Computed values

1. cristobalite-like GeSe₂ [I4̄2d, No. 122], Ge-site Ir: HSE06 distance from the Ir atom to its nearest neighbour, Se (charge +1) 2.31 Å, displacement of the Ir atom from the lattice site (charge +1) 0.02 Å, distance from the Ir atom to its nearest neighbour, Se (charge 0) 2.33 Å, displacement of the Ir atom from the lattice site (charge 0) 0.18 Å, distance from the Ir atom to its nearest neighbour, Se (charge -1) 2.34 Å, displacement of the Ir atom from the lattice site (charge -1) 0.44 Å